We ran PBE on WMoSe4 (Pmmn) (+1% biaxial strain in the (010) plane) (remark: doubtful: the k-points may have missed a band edge, or a crossing of bands) and found that its CBM effective mass is 0.80 mₑ.

We ran PBE on Cu2GeO2 (C2/c) and found that its CBM effective mass is 0.55 mₑ.